First-principles data

Al8V4Sc [I4/mmm] | r2SCAN meta-GGA | electronic DOS at the Fermi energy 0.24 per eV per atom